DFT results

DFT (PBEsol) predicts that PbZn3Se3Te (space group Pmm2) (remark: doubtful) has a m_h* (harmonic average over directions) of 0.275 mₑ. LDA+U predicts that Ca2MgO3 (space group P-3m1, No. 164) has a m_h* (harmonic average over directions) of 0.884 mₑ. rSCAN predicts that Zn4S2SeTe (space group I-4) has a m_h* (harmonic average over directions) of 0.384 mₑ. DFT (LDA) gives CaRhO6Br (space group P312) a m_h* (harmonic average over directions) of 1.464 mₑ. DFT (LDA) predicts that Cs2NaAlBr5F (space group I4mm, No. 107) has a m_h* (harmonic average over directions) of 0.846 mₑ. r2SCAN+D3(BJ)-ATM gives SrAl2Te4 (space group Cccm, No. 66) (remark: doubtful) a m_h* (harmonic average over directions) of 0.540 mₑ. MS1 gives Cd4BrCl7 (space group Pm, No. 6) (remark: doubtful) a m_h* (harmonic average over directions) of 1.353 mₑ. DFT (r2SCAN) gives Mg2Cd2ZnTe5 (space group R3m, No. 160) a m_h* (harmonic average over directions) of 0.321 mₑ. N12 predicts that MgGaAlSeS2Te (space group P1, No. 1) (remark: doubtful) has a m_h* (harmonic average over directions) of 1.023 mₑ. DFT (LDA) gives KInS2 (space group I-4m2, No. 119) a m_h* (harmonic average over directions) of 1.040 mₑ. DFT (r2SCAN) gives NaZn2AlS4 (space group I-42m, No. 121) (remark: doubtful) a m_h* (harmonic average over directions) of 0.603 mₑ. DFT (PBEsol) predicts that Pb4Hg2Se2TeS3 (space group C2, No. 5) (remark: doubtful: the gap is so narrow that the bands may be inverted) has a m_h* (harmonic average over directions) of 0.599 mₑ. AM05 gives CsNaO (space group P4/nmm, No. 129) (remark: doubtful) a m_h* (harmonic average over directions) of 1.365 mₑ. HLE17 predicts that PbGe4SeTe4 (space group I4/mmm, No. 139) (remark: doubtful) has a m_h* (harmonic average over directions) of 0.100 mₑ. r2SCAN+D3(BJ) gives NaLaSnO4 (space group P4/nmm) a m_h* (harmonic average over directions) of 4.214 mₑ. r2SCAN+D3(BJ)-ATM gives Na2YBiTe4 (space group P2/m, No. 10) a m_h* (harmonic average over directions) of 0.379 mₑ. WC+SOC gives LiYTe2 (space group P-3m1, No. 164) a m_h* (harmonic average over directions) of 0.276 mₑ. DFT (PBEsol) predicts that KRbTl2O2 (space group Cm) has a m_h* (harmonic average over directions) of 1.671 mₑ, an isotropic shear modulus μ (Hill approximation) of 12.69 GPa, a Hill-averaged Young's modulus of 32.09 GPa, a Poisson's ratio from the Hill-averaged bulk and shear moduli of 0.264 and a polycrystalline longitudinal elastic wave velocity v_l of 2.471 km s⁻¹. mTASK gives KMg4P3 (space group R-3m, No. 166) a m_h* (harmonic average over directions) of 0.602 mₑ. TASK gives Ti2GeO6 (space group P-31m, No. 162) a m_h* (harmonic average over directions) of 1.050 mₑ. vdW-DF-cx gives KAlSiO4 (space group I-4) a m_h* (harmonic average over directions) of 2.696 mₑ. r2SCAN+D3(BJ)-ATM predicts that CaSc2TiO6 (space group R3, No. 146) has a m_h* (harmonic average over directions) of 2.052 mₑ. mBJ predicts that AuBiO4 (space group I-4, No. 82) (remark: doubtful) has a m_h* (harmonic average over directions) of 2.591 mₑ. DFT (LDA) gives Al3Ga5C2O8 (space group P1) (remark: doubtful) a m_h* (harmonic average over directions) of 1.281 mₑ. DFT (PBEsol) predicts that Sr3Lu4O9 (space group R3) has a m_h* (harmonic average over directions) of 1.205 mₑ. N12 predicts that CsNaGe2F6 (space group Pm, No. 6) (remark: doubtful) has a m_h* (harmonic average over directions) of 2.511 mₑ. rev-vdW-DF2 predicts that Ba4NaCuO6 (space group C2/m) (remark: doubtful) has a m_h* (harmonic average over directions) of 1.224 mₑ. DFT (r2SCAN) predicts that Y2Se2S (space group P-1, No. 2) has a m_h* (harmonic average over directions) of 0.585 mₑ, a highest Γ-point phonon frequency of the simulation cell of 279.3 cm⁻¹ and an Y2Se3–Y2S3 mixing energy (C2/m endmembers as reference) of -1.570 meV atom⁻¹. DFT (r2SCAN) gives ScGa3Al2N6 (space group P-4m2, No. 115) a m_h* (harmonic average over directions) of 0.784 mₑ. SCAN+rVV10 predicts that cesium hexachloroniobate(V) (space group R-3m, No. 166) (remark: doubtful) has a m_h* (harmonic average over directions) of 1.975 mₑ. MS0 predicts that ZrGeSiN4 (space group Imma, No. 74) (remark: doubtful) has a m_h* (harmonic average over directions) of 0.692 mₑ. DFT (PBEsol) gives Ca2Cu4Se3S (space group Cm, No. 8) a m_h* (harmonic average over directions) of 0.258 mₑ, an isotropic shear modulus μ (Hill approximation) of 22.29 GPa, a Hill-averaged Young's modulus of 60.90 GPa, a highest Γ-point phonon frequency of the simulation cell of 276.9 cm⁻¹, a CaCu2S2–CaCu2Se2 mixing energy (P-3m1 endmembers as reference) of 3.947 meV atom⁻¹ and a Poisson's ratio from the Hill-averaged bulk and shear moduli of 0.366.